{"compound": "Mg2Pb3S3Se2", "space_group": "R3m", "method": "PET-OMAD-S (machine-learned potential)", "lowest optical phonon at the zone centre (negative if imaginary) [cm⁻¹]": 34.97}
{"compound": "Mg2PtAl", "space_group": "P6_3/mmc, hexagonal", "method": "PET-OMAD-S (machine-learned potential)", "lowest optical phonon at the zone centre (negative if imaginary) [cm⁻¹]": 69.74}
{"compound": "FeCoPt", "space_group": "Imm2, orthorhombic", "method": "PBEsol", "lowest optical phonon at the zone centre (negative if imaginary) [cm⁻¹]": 150.9}
{"compound": "NiCu6", "space_group": "C2/m", "method": "MACE-MPA-0 (machine-learned potential)", "lowest optical phonon at the zone centre (negative if imaginary) [cm⁻¹]": 104.5}
{"compound": "MgCd4Se2Te3", "space_group": "R3m", "method": "PBEsol", "lowest optical phonon at the zone centre (negative if imaginary) [cm⁻¹]": 21.16}
{"compound": "Hg5SeTe4", "space_group": "I-4, tetragonal", "method": "PBEsol", "lowest optical phonon at the zone centre (negative if imaginary) [cm⁻¹]": 23.83}
{"compound": "Pd3Se4", "space_group": "C2/m", "method": "PBEsol", "lowest optical phonon at the zone centre (negative if imaginary) [cm⁻¹]": 73.76}
{"compound": "MgCuP", "space_group": "P6_3mc, hexagonal", "method": "PBEsol", "lowest optical phonon at the zone centre (negative if imaginary) [cm⁻¹]": 114.0}
{"compound": "Ni8ZnSi2", "space_group": "Immm, orthorhombic", "method": "MACE-MPA-0 (machine-learned potential)", "lowest optical phonon at the zone centre (negative if imaginary) [cm⁻¹]": 109.4}
{"compound": "CoPdNi5", "space_group": "R3m", "method": "PET-OMat-S (machine-learned potential)", "lowest optical phonon at the zone centre (negative if imaginary) [cm⁻¹]": 57.27}
{"compound": "YMnNiGe2", "space_group": "I-4m2", "method": "PBEsol", "lowest optical phonon at the zone centre (negative if imaginary) [cm⁻¹]": 94.95}
{"compound": "TiNbCN", "space_group": "C2/m", "method": "PBEsol", "lowest optical phonon at the zone centre (negative if imaginary) [cm⁻¹]": 154.4}
{"compound": "CaPt3Si", "space_group": "I4mm, tetragonal", "method": "SevenNet-l3i5 (machine-learned potential)", "lowest optical phonon at the zone centre (negative if imaginary) [cm⁻¹]": 72.31}
{"compound": "Au4Cu", "space_group": "I4/mmm", "method": "MACE-MPA-0 (machine-learned potential)", "lowest optical phonon at the zone centre (negative if imaginary) [cm⁻¹]": 43.71}
{"compound": "Sc6GeS5", "space_group": "C2/m, monoclinic", "method": "SevenNet-0 (machine-learned potential)", "lowest optical phonon at the zone centre (negative if imaginary) [cm⁻¹]": 94.79}
{"compound": "Sn2SbSe4", "space_group": "Fdd2, orthorhombic", "method": "PET-OMAD-S (machine-learned potential)", "lowest optical phonon at the zone centre (negative if imaginary) [cm⁻¹]": 34.53}
{"compound": "KCaClBr2", "space_group": "Cmcm, orthorhombic", "method": "PBEsol", "lowest optical phonon at the zone centre (negative if imaginary) [cm⁻¹]": 38.78}
{"compound": "NaRhF6", "space_group": "Fm-3m, cubic", "method": "PBEsol", "lowest optical phonon at the zone centre (negative if imaginary) [cm⁻¹]": -27.49}
{"compound": "MgLaIr2Ge2", "space_group": "P-3m1, trigonal", "method": "PET-MAD-S 1.6 (machine-learned potential)", "lowest optical phonon at the zone centre (negative if imaginary) [cm⁻¹]": 82.72}
{"compound": "Ba5Bi2O2", "space_group": "C2/m", "method": "MACE-MPA-0+D3(BJ) (machine-learned potential)", "lowest optical phonon at the zone centre (negative if imaginary) [cm⁻¹]": 38.74}
{"compound": "Rb4KF5", "space_group": "I4/m", "method": "SevenNet-0 (machine-learned potential)", "lowest optical phonon at the zone centre (negative if imaginary) [cm⁻¹]": 70.50}
{"compound": "Cu2HfSe3", "space_group": "C2/m, monoclinic", "method": "MACE-MPA-0 (machine-learned potential)", "lowest optical phonon at the zone centre (negative if imaginary) [cm⁻¹]": 42.55}
{"compound": "ScFe6Ge4", "space_group": "R-3m", "method": "PET-OMat-S (machine-learned potential)", "remark": "not the ground state", "lowest optical phonon at the zone centre (negative if imaginary) [cm⁻¹]": 75.71}
{"compound": "GeBiTe3", "space_group": "P-31m, trigonal", "method": "rVV10", "lowest optical phonon at the zone centre (negative if imaginary) [cm⁻¹]": 18.24}
{"compound": "Hf2CoN2", "space_group": "I4/mmm, tetragonal", "method": "r2SCAN", "lowest optical phonon at the zone centre (negative if imaginary) [cm⁻¹]": 128.7}
{"compound": "SrCa5O6", "space_group": "C2/m, monoclinic", "method": "PBEsol", "lowest optical phonon at the zone centre (negative if imaginary) [cm⁻¹]": 150.9}
{"compound": "CaScCu2Ga2", "space_group": "P-3m1, trigonal", "method": "PBEsol", "lowest optical phonon at the zone centre (negative if imaginary) [cm⁻¹]": 98.78}
{"compound": "Y4CS3", "space_group": "I4/mmm, tetragonal", "method": "PET-OMat-S (machine-learned potential)", "lowest optical phonon at the zone centre (negative if imaginary) [cm⁻¹]": 89.70}
{"compound": "V4Pd", "space_group": "Fmmm, orthorhombic", "method": "PET-OMat-S (machine-learned potential)", "lowest optical phonon at the zone centre (negative if imaginary) [cm⁻¹]": 22.07}
{"compound": "RuIr4Co3", "space_group": "P4/mmm, tetragonal", "method": "PBEsol", "lowest optical phonon at the zone centre (negative if imaginary) [cm⁻¹]": 72.61}
{"compound": "Sc2InSe", "space_group": "R-3m", "method": "PBEsol", "lowest optical phonon at the zone centre (negative if imaginary) [cm⁻¹]": 100.9}
{"compound": "NiTeS2", "space_group": "R-3m", "method": "MACE-MPA-0 (machine-learned potential)", "lowest optical phonon at the zone centre (negative if imaginary) [cm⁻¹]": 37.24}